DFT results

We ran transition-state theory on ωB97M-V//r2SCAN+rVV10 with a CCSD(T) cluster correction on the etch step (*Si)Si(OH)3 + HF(g) → *SiH + SiF(OH)3(g) (HF breaking the last Si-Si back bond; once the site has reacted with 2 H2O) on Si(100)-(2×1), with one H on each dimer atom (1.18 nm² cell) (remark: r2SCAN+rVV10 missed its lab check on barriers) and found that its log10 of the rate of crossing the barrier in s⁻¹ (from the gas at 1 Torr, per free site, 25 °C) is -19.0, its log10 of the rate of crossing the barrier in s⁻¹ (from the gas at 1 Torr, per free site, 250 °C) is -9.7, its log10 of the rate of crossing the barrier in s⁻¹ (from the gas at 1 Torr, per free site, 600 °C) is -4.6, its log10 of the rate constant of crossing the barrier in s⁻¹ (from the adsorbed state, 25 °C) is -15.0, its log10 of the rate constant of crossing the barrier in s⁻¹ (from the adsorbed state, 250 °C) is -3.2 and its log10 of the rate constant of crossing the barrier in s⁻¹ (from the adsorbed state, 600 °C) is 3.2.

We ran transition-state theory on HSE06-D3(BJ)//r2SCAN+rVV10 with a ωB97M-V cluster correction on the reaction AlCl3(g) → AlCl2* + Cl* (dissociative adsorption; AlCl2 goes to the Si atom and Cl to the C atom) at an atom of a step's edge and a top atom bonded to it (bare Si and bare C) on otherwise H-covered 4H-SiC(000-1) with bilayer steps (2.62 nm² cell) (remark: r2SCAN+rVV10 missed its lab check on barriers) and found that its log10 of the rate of crossing the barrier in s⁻¹ (from the gas at 1 Torr, per free site, 1350 °C) is 2.3, its log10 of the rate of crossing the barrier in s⁻¹ (from the gas at 1 Torr, per free site, 1600 °C) is 2.4, its log10 of the rate constant of crossing the barrier in s⁻¹ (from the adsorbed state, 1100 °C) is 1.4, its log10 of the rate constant of crossing the barrier in s⁻¹ (from the adsorbed state, 1350 °C) is 3.3 and its log10 of the rate constant of crossing the barrier in s⁻¹ (from the adsorbed state, 1600 °C) is 4.8.

We ran transition-state theory on rev-vdW-DF2//r2SCAN+rVV10 on the reaction O-GaMe2* + H2O → O-GaMe(OH)* + CH4 (co-reactant's ligand exchange; following O-H* + GaMe3 → O-GaMe2* + CH4; the grafted Ga is bonded to one O and one OH of the surface) on hydroxylated rutile SnO2(110) with 4.7 terminal OH and 4.7 μ-OH per nm² (in-plane supercell area 1.29 nm²) (remark: r2SCAN+rVV10 missed its lab check on barriers; sensitive to the slab's thickness) and found that its log10 of the rate of crossing the barrier in s⁻¹ (from the gas at 1 Torr, per free site, 100 °C) is -3.2, its log10 of the rate of crossing the barrier in s⁻¹ (from the gas at 1 Torr, per free site, 200 °C) is -1.9, its log10 of the rate of crossing the barrier in s⁻¹ (from the gas at 1 Torr, per free site, 300 °C) is -1.1, its log10 of the rate of crossing the barrier in s⁻¹ (from the gas at 1 Torr, per free site, 400 °C) is -0.5, its log10 of the rate constant of crossing the barrier in s⁻¹ (from the adsorbed state, 100 °C) is -2.0 and its log10 of the rate constant of crossing the barrier in s⁻¹ (from the adsorbed state, 200 °C) is 1.3.

When the etch step (*O)3SiF + NH3(g) → (*O)2SiF(NH2) + *OH (NH3 breaking the Si-O back bond) on amorphous SiO2 slab terminated with OH at an areal density of 4.1 nm⁻² (Si site with initial bond lengths Si-F 1.58 Å and Si-O 1.60, 1.61, 1.63 Å, breaking the 1.61 Å bond, 1.45 nm² cell) is calculated with transition-state theory on HSE06-D3(BJ)//r2SCAN+rVV10 with a CCSD(T) cluster correction (remark: r2SCAN+rVV10 missed its lab check on barriers; a higher saddle may lie on the way; one patch of a glass that a learned potential made; one site of one small amorphous model; the reference surface relaxed to a lower form; the surface is metastable, as it has a lower form), the log10 of the rate of crossing the barrier in s⁻¹ (from the gas at 1 Torr, per free site, 25 °C) is -8.8, the log10 of the rate of crossing the barrier in s⁻¹ (from the gas at 1 Torr, per free site, 250 °C) is -4.3, the log10 of the rate of crossing the barrier in s⁻¹ (from the gas at 1 Torr, per free site, 600 °C) is -1.9, the log10 of the rate constant of crossing the barrier in s⁻¹ (from the adsorbed state, 25 °C) is -8.1, the log10 of the rate constant of crossing the barrier in s⁻¹ (from the adsorbed state, 250 °C) is 0.4 and the log10 of the rate constant of crossing the barrier in s⁻¹ (from the adsorbed state, 600 °C) is 4.9.

We ran transition-state theory on RPBE//r2SCAN+rVV10 on the etch step CH2F2(g) → CH2F (on 1 Hf and 1 O) + F (on 2 Hf) (CH2F2 breaking its C-F bond) on uncovered monoclinic HfO2 (001) (1.06 nm² slab cell) (remark: not checked against measurements; the surface is metastable, as it has a lower form) and found that its log10 of the rate of crossing the barrier in s⁻¹ (from the gas at 1 Torr, per free site, 25 °C) is -18.5, its log10 of the rate of crossing the barrier in s⁻¹ (from the gas at 1 Torr, per free site, 250 °C) is -10.0 and its log10 of the rate of crossing the barrier in s⁻¹ (from the gas at 1 Torr, per free site, 600 °C) is -5.2.

We ran transition-state theory on rev-vdW-DF2//r2SCAN+rVV10 on the etch step (*Ge)GeF3 + HF(g) → *GeH + GeF4(g) (HF breaking the last Ge-Ge back bond; once the site has reacted with 2 F2) on Ge(100)-(2×1), with one F on each dimer atom (1.28 nm² cell) (remark: r2SCAN+rVV10 missed its lab check on barriers; a higher saddle may lie on the way) and found that its log10 of the rate of crossing the barrier in s⁻¹ (from the gas at 1 Torr, per free site, 25 °C) is -19.5, its log10 of the rate of crossing the barrier in s⁻¹ (from the gas at 1 Torr, per free site, 250 °C) is -10.0, its log10 of the rate of crossing the barrier in s⁻¹ (from the gas at 1 Torr, per free site, 600 °C) is -4.7, its log10 of the rate constant of crossing the barrier in s⁻¹ (from the adsorbed state, 25 °C) is -18.2, its log10 of the rate constant of crossing the barrier in s⁻¹ (from the adsorbed state, 250 °C) is -4.9 and its log10 of the rate constant of crossing the barrier in s⁻¹ (from the adsorbed state, 600 °C) is 2.1.

We ran transition-state theory on ωB97M-V//r2SCAN+rVV10 on the etch step *Ga + *OH + HF(g) → *Ga-F + H2O(g) (HF turning OH into H2O) on GaAs(110), with one OH on each top Ga and one H on each top As (1.35 nm² cell) (remark: not checked against measurements; the products lie above the transition state; the surface is metastable, as it has a lower form) and found that its log10 of the rate of crossing the barrier in s⁻¹ (from the gas at 1 Torr, per free site, 600 °C) is 3.9, its log10 of the rate constant of crossing the barrier in s⁻¹ (from the adsorbed state, 25 °C) is 6.4, its log10 of the rate constant of crossing the barrier in s⁻¹ (from the adsorbed state, 250 °C) is 8.8 and its log10 of the rate constant of crossing the barrier in s⁻¹ (from the adsorbed state, 600 °C) is 10.0.

We ran transition-state theory on ωB97M-V//r2SCAN+rVV10 on the reaction SnH4(g) → SnH3* + H* (dissociative adsorption) at the two atoms of one dimer (bare Ge and bare Ge) on otherwise hydrogen-terminated Si(001) 2x1 surface (in-plane supercell area 2.36 nm²) (remark: r2SCAN+rVV10 missed its lab check on barriers) and found that its log10 of the rate of crossing the barrier in s⁻¹ (from the gas at 1 Torr, per free site, 400 °C) is 4.2, its log10 of the rate of crossing the barrier in s⁻¹ (from the gas at 1 Torr, per free site, 600 °C) is 3.8, its log10 of the rate of crossing the barrier in s⁻¹ (from the gas at 1 Torr, per free site, 800 °C) is 3.7, its log10 of the rate of crossing the barrier in s⁻¹ (from the gas at 1 Torr, per free site, 1000 °C) is 3.6, its log10 of the rate constant of crossing the barrier in s⁻¹ (from the adsorbed state, 400 °C) is 10.6 and its log10 of the rate constant of crossing the barrier in s⁻¹ (from the adsorbed state, 600 °C) is 10.9.